First-principles data

Q: What does HSE give for Cs2CuP (space group Cmcm)?
A: The computed lowest direct bandgap is 1.80 eV and the computed SOC-corrected band gap is 1.58 eV.

Q: What does r2SCAN+rVV10 give for Sr2CuSbP (space group Cmc21)?
A: The Sb quadrupolar coupling magnitude is 354 MHz, the highest NQR transition frequency for Sb is 102 MHz, the EFG tensor eigenvalue Vzz for P is -2.19 ×10²¹ V/m² and the asymmetry parameter η of the P EFG tensor is 0.56.

Task: estimate the r²SCAN result for Sc2ZrRh5B2 (space group P4/mbm).
Answer: Zr quadrupolar coupling magnitude 3.53 MHz, highest NQR transition frequency for Zr 1.06 MHz, EFG tensor eigenvalue Vzz for B -0.33 ×10²¹ V/m², asymmetry parameter η of the B EFG tensor 0.40, B quadrupolar coupling magnitude 0.324 MHz and highest NQR transition frequency for B 0.166 MHz

Q: What does r²SCAN give for Fe2Rh5ZnB2 (space group P4/mbm)?
A: The mean Fe Bader volume is 10.9 Å^3, the mean Rh Bader volume is 15.3 Å^3, the mean Zn Bader volume is 10.5 Å^3 and the mean B Bader volume is 6.4 Å^3.

Q: What does r2SCAN+U give for Cs2CuPu3O12 (space group P-1)?
A: The mean Cs Bader volume is 38.8 Å^3, the mean Cu Bader volume is 8.8 Å^3, the mean Pu Bader volume is 13.6 Å^3 and the mean O Bader volume is 15.4 Å^3.

Q: What does r2SCAN+rVV10 give for C10H16ClN2S4Sb (space group P-1)?
A: The Cl quadrupolar coupling magnitude is 22.7 MHz and the highest NQR transition frequency for Cl is 11.3 MHz.

Q: What does r²SCAN give for Cs2KIrF6 (space group Fm-3m)?
A: The F 2p PDOS per atom integrated over occupied states is 5.7 and the fluorine 2p band centre (filled states only, valence band top at zero) is -4.78 eV.

Q: What does r2SCAN+rVV10 give for C16H16Cl2N4 (space group P-1)?
A: The C 2p PDOS per atom integrated over occupied states is 2.7, the carbon 2p band centre (filled states only, valence band top at zero) is -5.13 eV, the H 1s PDOS per atom integrated over occupied states is 0.6, the hydrogen 1s band centre (filled states only, valence band top at zero) is -5.33 eV, the N 2p PDOS per atom integrated over occupied states is 3.4 and the nitrogen 2p band centre (filled states only, valence band top at zero) is -4.52 eV.

Task: estimate the r²SCAN result for Ti5Ga4 (space group P63/mcm).
Answer: crystallographic density Dx 5.98 g/cm³

Task: estimate the r²SCAN result for EuO (space group Fm-3m).
Answer: density of states at the Fermi level 0.47 per eV per atom

Q: What does r²SCAN give for LaMgIn4O8 (space group R3m)?
A: The incompressibility is 136 GPa.

Task: estimate the r²SCAN result for Y2ScZn2 (space group P4/mbm).
Answer: formation energy from the elements -0.3 eV atom⁻¹

Task: estimate the r²SCAN result for Y3VCo8 (space group R3m).
Answer: EFG tensor eigenvalue Vzz for V -5.37 ×10²¹ V/m², asymmetry parameter η of the V EFG tensor 0.00, V quadrupolar coupling magnitude 6.75 MHz and highest NQR transition frequency for V 1.45 MHz

Task: estimate the r²SCAN result for TiAu3 (space group Pmmn).
Answer: incompressibility 160 GPa

Q: What does r2SCAN+rVV10 give for BaAu2InSe4 (space group I222)?
A: The computed electronic band gap is 0.0 eV.

Q: What does r²SCAN give for TlVTeO6 (space group P312)?
A: The nearest-neighbour V–O distance is 1.88 Å, the nearest-neighbour Te–O distance is 1.93 Å and the nearest-neighbour Tl–O distance is 2.83 Å.

Q: What does HSE give for RbLaO2 (space group P6_3/mmc)?
A: The computed electronic band gap is 5.0 eV.

Task: estimate the r2SCAN+rVV10 result for Cs2Sn2O3 (space group Pnma).
Answer: mean Bader effective charge QB of Cs 0.80 e, mean Bader effective charge QB of Sn 1.21 e and mean Bader effective charge QB of O -1.34 e

Q: What does r²SCAN give for Y3Ir2PdSn3 (space group P-62m) (remark: metallic, and in good metals electrons carry most of the heat)?
A: The Pugh ratio (K/G) is 2.33, the longitudinal sound velocity vL is 4.38 km s⁻¹, the vt is 2.29 km s⁻¹, the average elastic wave velocity vm is 2.56 km s⁻¹, the ΘD is 276 K and the theoretical minimum κL is 0.65 W m-1 K-1.

Q: What does HSE give for Rb3Nb2S11 (space group P2_1/c)?
A: The computed lowest direct bandgap is 2.38 eV and the computed SOC-corrected band gap is 2.37 eV.

Q: What does r²SCAN give for NiCuSn2 (space group P21/m)?
A: The spectral extent of optical hyperbolicity is 0.00 eV and the average interband ε₂ between 800 and 2500 nm is 52.

Task: estimate the r²SCAN result for Ti3Mn2RuSi3 (space group Amm2).
Answer: mean Bader effective charge QB of Ti 1.38 e, mean Bader effective charge QB of Mn -0.07 e, mean Bader effective charge QB of Ru -1.12 e and mean Bader effective charge QB of Si -0.96 e

Task: estimate the r²SCAN result for K2TlBiF6 (space group R3).
Answer: formation energy from the elements -2.6 eV atom⁻¹

Q: What does r²SCAN give for EuBS3O12 (space group C2/c)?
A: The spontaneous magnetization is 0.32 T.

Q: What does r2SCAN+rVV10 give for AgSn3Te4 (space group P2/c)?
A: The mean Bader effective charge QB of Ag is 0.23 e, the mean Bader effective charge QB of Sn is 0.69 e and the mean Bader effective charge QB of Te is -0.57 e.

Task: estimate the HSE result for NiTi2Te4 (space group C2/m).
Answer: computed band gap in one spin channel 0.41 eV

Task: estimate the r²SCAN result for TmPdZn (space group Pnma).
Answer: ratio of absorption cross-section to particle volume for a small sphere suspended in water at wavelengths of 400 to 700 nm 21 μm²/μm³ and ratio of absorption cross-section to particle volume for a small sphere suspended in water at wavelengths of 700 to 1350 nm 4.6 μm²/μm³

Task: estimate the r²SCAN result for HfPd7 (space group I4/mmm).
Answer: stiffness matrix element C11 241 GPa, stiffness matrix element C12 155 GPa, stiffness matrix element C13 156 GPa, stiffness matrix element C33 245 GPa, stiffness matrix element C44 94.9 GPa and stiffness matrix element C66 98.6 GPa

Q: What does r2SCAN + spin-orbit coupling give for C18H16BNO4 (space group Cc)?
A: The SOC-corrected r2SCAN band gap is 2.31 eV.

Q: What does r2SCAN+rVV10 give for C7H7CoNO6 (space group C2/c)?
A: The shear modulus μ is 15.8 GPa, the modulus of elasticity is 41.4 GPa, the negative ratio of transverse to axial strain is 0.31, the crystallographic density Dx is 2.13 g/cm³, the B is 23.9 GPa and the universal anisotropy index A^U is 5.0.

Q: What does HSE give for ZnMo2O4 (space group Fd-3m)?
A: The maximum absolute site-projected moment within Mo spheres is 1.65 Bohr magnetons.

Q: What does r²SCAN give for Y3Ag2Al4 (space group C2/m)?
A: The resistivity–mean free path product along the worst axis is 30.4 ×10⁻¹⁶ Ω m².